{"formula": "NpTe", "sg": "Fm-3m", "case": "(110) surface, 8.6 Å film", "xc": "DFT-r2SCAN", "density of electronic states g(E) within roughly 0.2 eV on either side of the Fermi level [states/eV per atom]": 0.720, "largest single-site spin moment (m_max) [μ_B]": 4.314}